Calculated properties

compound, symmetry, system, functional, remark, result
LaNiO3, R-3c, -, r2SCAN meta-GGA, doubtful, density of electronic states g(E) within roughly 0.4 eV on either side of the Fermi level 0.117 states/eV per atom; largest local spin magnetic moment μ_spin 1.008 μB
hexagonal IrGa₂, P-62m, "neutral Ga vacancy (12-fold site), 27-atom cell", r²SCAN+SOC, -, density of electronic states g(E) within roughly 0.4 eV on either side of the Fermi level 0.305 states/eV per atom
trigonal Ti₈Al₂CN₅, P-3m1, "substitutional Ga impurity at the Al site, 25% Ga", DFT (PBEsol), -, density of electronic states g(E) within roughly 0.4 eV on either side of the Fermi level 0.346 states/eV per atom
PbO2, Pnma, "Mn substituting for Pb, 1 in 8", r²SCAN+rVV10, -, density of electronic states g(E) within roughly 0.4 eV on either side of the Fermi level 0.117 states/eV per atom; spin polarisation in the vicinity of the Fermi level 70.08 %; net μ_spin per cell 2.953 μB; largest local spin magnetic moment μ_spin 2.516 μB
triclinic La₆As₂P₃S, P-1, "substitutional C impurity at the P site (site 2 of 2), 1 in 9", DFT (PBEsol), -, density of electronic states g(E) within roughly 0.4 eV on either side of the Fermi level 0.210 states/eV per atom
orthorhombic Sr₂MgIr₄Sb₃, C222, "substitutional Pd impurity at the Ir site (site 1 of 3), 1 in 12", HSE06 hybrid DFT, -, density of electronic states g(E) within roughly 0.4 eV on either side of the Fermi level 0.413 states/eV per atom
Ca2Pt2Pd2P3, I-4m2, "neutral Ca-on-Pt antisite, 36-atom cell", r2SCAN meta-GGA, -, density of electronic states g(E) within roughly 0.4 eV on either side of the Fermi level 0.337 states/eV per atom
β-MoB₂, -, "substitutional Al impurity at the Mo site, 1 in 8", r2SCAN meta-GGA, -, density of electronic states g(E) within roughly 0.4 eV on either side of the Fermi level 0.221 states/eV per atom
RuPt12Pd3, P4/mmm, "Au substituting for Pt (site 4 of 5), 1 in 24", r2SCAN meta-GGA, -, density of electronic states g(E) within roughly 0.4 eV on either side of the Fermi level 1.409 states/eV per atom
hexagonal Y₂Pt₃Cu, P6₃/mmc, "substitutional Zr impurity at the Y site, 1 in 12", r2SCAN meta-GGA, -, density of electronic states g(E) within roughly 0.4 eV on either side of the Fermi level 0.427 states/eV per atom
tetragonal CaRu₄Sn₆, I-42m, "substitutional Ga impurity at the Sn site (site 1 of 2), 1 in 18", HISS, -, density of electronic states g(E) within roughly 0.4 eV on either side of the Fermi level 0.436 states/eV per atom
tetragonal Pt₄InP, P4/mmm, -, MS0, -, density of electronic states g(E) within roughly 0.4 eV on either side of the Fermi level 0.323 states/eV per atom
trigonal LuAuAl, P31m, "substitutional Zn impurity at the Al site, 1 in 9", r2SCAN meta-GGA, -, density of electronic states g(E) within roughly 0.4 eV on either side of the Fermi level 0.475 states/eV per atom
Mg2ScCu9, C2/m, "neutral Cu vacancy (site 3 of 3), 36-atom cell", rMS-RPBEl, -, density of electronic states g(E) within roughly 0.4 eV on either side of the Fermi level 0.453 states/eV per atom
1T-TiSe2, P-3m1, "Hf substituting for Ti, 11.1% Hf", rVV10, -, density of electronic states g(E) within roughly 0.4 eV on either side of the Fermi level 0.376 states/eV per atom
trigonal TaPtSSe₃, P3m1, "neutral H interstitial defect, 24-atom cell", rVV10, -, density of electronic states g(E) within roughly 0.4 eV on either side of the Fermi level 0.381 states/eV per atom
tetragonal CrNi₁₄Cu, P4/mmm, "neutral Ni vacancy (site 2 of 5), 32-atom cell", r2SCAN meta-GGA, -, density of electronic states g(E) within roughly 0.4 eV on either side of the Fermi level 1.129 states/eV per atom; spin polarisation in the vicinity of the Fermi level -45.27 %; net μ_spin per cell 22.81 μB; largest local spin magnetic moment μ_spin 2.644 μB
tetragonal Hf₃In₄, P4/mbm, "substitutional Nb impurity at the Hf site (10-fold site), 1 in 12", r2SCAN meta-GGA, -, density of electronic states g(E) within roughly 0.4 eV on either side of the Fermi level 0.670 states/eV per atom
B20 NiSi, P213, "Nb substituting for Si, 1 in 16", r2SCAN meta-GGA, -, density of electronic states g(E) within roughly 0.4 eV on either side of the Fermi level 0.394 states/eV per atom
rhombohedral Sc₈Bi₃AsTe₄, R-3m, -, DFT-LDA, -, density of electronic states g(E) within roughly 0.4 eV on either side of the Fermi level 0.547 states/eV per atom
tetragonal TaNb₁₄Mo, P4/mmm, "neutral N interstitial defect, 32-atom cell", GAM, -, density of electronic states g(E) within roughly 0.4 eV on either side of the Fermi level 1.154 states/eV per atom
WVS2Se2, P1, -, r2SCAN meta-GGA, -, density of electronic states g(E) within roughly 0.4 eV on either side of the Fermi level 0.501 states/eV per atom
monoclinic Ru₅Rh₇, P2/m, "neutral Rh vacancy (next to 10 Rh and 2 Ru), 24-atom cell", r²SCAN+rVV10, -, density of electronic states g(E) within roughly 0.4 eV on either side of the Fermi level 1.079 states/eV per atom
trigonal TaWSSe₃, P-3m1, "neutral W-on-Ta antisite, 36-atom cell", MS-PBEl, -, density of electronic states g(E) within roughly 0.4 eV on either side of the Fermi level 0.316 states/eV per atom